{"formula": "RbSbTeO6 (001) surface", "sg": "Imma", "xc": "r2SCAN", "surface energy [J/m²]": 1.17}